Computed values

When Ti<sub>3</sub>Co<sub>2</sub>Ni<sub>4</sub>Sn<sub>3</sub> [P-3m1] is calculated with DFT-r2SCAN, the volume is 14.0 A^3/atom.
We ran DFT-PBE on LiMg<sub>3</sub>Sn<sub>2</sub> [Pn-3m] and found that its volume is 25.9 A^3/atom.